First-principles data

| crystal | case | functional | remark | base-10 logarithm of the equilibrium fractional coverage of the intact adsorbate at 250 °C, without reactions |
|---|---|---|---|---|
| bare TiN(100) | (cyclopentadienyl)tris(dimethylamido)zirconium adsorbed on a full inhibitor layer of butanethiol (bound by BuSH → C4H9S* + ½ H2; 5.6 per nm²), less one molecule per cell,, 1.78 nm² cell, gas at 10 Pa | transition-state theory on r2SCAN+rVV10 | not checked against measurements; its electronic state is in doubt; the reference layer relaxed to a lower form; with estimated vibrations | -9.8 |
| a-SiO2 with an OH site density of 4.1 sites/nm² | tetrakis(dimethylamido)molybdenum adsorbed on a full inhibitor layer of bis(dimethylamino)dimethylsilane (bound by SiMe2(NMe2)2 + H* → SiC4H12N* + C2H7N; 2.1 per nm²), less one molecule per cell,, cell footprint 1.45 nm², gas pressure set to 10 Pa | transition-state theory on optB88-vdW//r2SCAN+rVV10 | not checked against measurements; one patch of a glass that a learned potential made; the reference layer relaxed to a lower form; the slab has a lower form; with estimated vibrations | -5.9 |
| bare tungsten(110) | tetrakis(dimethylamido)hafnium adsorbed on a full inhibitor layer of (dimethylamino)dimethyl(octyl)silane (bound by SiMe2(nOct)(NMe2) → SiC11H26N* + CH3*; 1.3 per nm²), cell footprint 1.48 nm², gas pressure set to 10 Pa | transition-state theory on optB88-vdW//r2SCAN+rVV10 | not checked against measurements; its electronic state is in doubt; with estimated vibrations | -5.7 |
| hydroxylated monoclinic HfO2(-111), with 2.3 terminal OH and 2.3 bridging OH per nm² | tricarbonyl(trimethylenemethane)ruthenium adsorbed, 1.31 nm² cell, gas at 10 Pa | transition-state theory on HSE06-D3(BJ)//r2SCAN+rVV10 | not checked against measurements | -5.7 |